With HSE06-D3(BJ) on r²SCAN+rVV10 geometries, we obtain for a 4-layer stack of GaS in AbbA CaaC BccB CbbC stacking (sites lettered from the bottom, anions in capitals) (remark: not checked against measurements) an electrostatic potential step (vacuum above minus below) of 14.2 mV and an out-of-plane 2D polarization (positive upward) of 0.126 pC/m.
With rev-vdW-DF2//r²SCAN+rVV10, we obtain for the reaction 1/2 F2(g) → F(surface) on initially unpassivated AlN(10-10) with fluorine adsorbed to an areal density of 8.6 atoms/nm² (surface area of 0.93 nm² per cell) (remark: not checked against measurements; a rebuilt layer, which a real surface needn't reach) a mean reaction energy (from 6.5 per nm² up to this coverage) of -3.22 eV.
With r2SCAN, we obtain for Ti on Mg's site next to interstitial H in MgO in Fm-3m (charge +1) a Bader charge of O (mean over 3 atoms 1.9 Å from the defect's centre) of -1.53 e, a Bader charge of Mg (mean over 3 atoms 2.3 Å from the defect's centre) of 1.67 e, a Bader charge of O (mean over 3 atoms 2.6 Å from the defect's centre) of -1.57 e, a Bader charge of O (one atom 2.8 Å from the defect's centre) of -1.63 e and a Bader charge of Mg (mean over 4 atoms 3.2 Å from the defect's centre) of 1.67 e.
Calculations on a shorted capacitor of wurtzite Al0.67Sc0.33N (0001) between Ni(111) electrodes (8 cation planes thick, ordered alloy with zigzag chains of the rarer cation, fcc Ni strained to fit the film, abrupt single-domain model) with r²SCAN+rVV10 (remark: not checked against measurements) yield an out-of-plane electric field in the film (negative if it opposes the polarization) of 0.4 MV/cm.